| compound | case | functional | remark | electron binding energy of occupied level 26, numbered downward from the highest with degenerate levels taken together [eV] | electron binding energy of occupied level 27, numbered downward from the highest with degenerate levels taken together [eV] |
|---|---|---|---|---|---|
| gaseous ZnEt2(thf) | name: diethyl(tetrahydrofuran)zinc | G0W0@ωB97X-D3(BJ)//ωB97X-D3(BJ) | not checked against measurements | 25.3 | 32.4 |